DFT results

low-density amorphous structure of InGaZnO₄ at 5.24 grams per cubic centimetre, O atom (bonded to 1 Ga and 2 Zn at 1.84 to 2.01 Å), non-defective cell, melt-quench realization 2 by r²SCAN with semicore states (remark: such values missed their lab check; a learned potential made the glass) → C_Q(¹⁷O) 3.85 MHz